compound & system & functional & remark & ⁶⁷Zn quadrupolar coupling constant C_Q [MHz] \\
\hline
underdense amorphous InGaZnO$_4$ of density 4.75 g/cm³ & Zn atom (bonded to 4 O at 1.90 to 2.01 Å), pristine structure from quench run 8 & HSE06 on r2SCAN geometries & such values missed their lab check; a learned potential made the glass & -13.2 \\